DFT results

crystal	space group	method	short-range HFX fraction αSR (tuned) [%]	spread of the WF selected for tuning [Å²]
TaO(AsO4)	P2_1/c	an optimally tuned hybrid (PBE-based)	23.9	1.11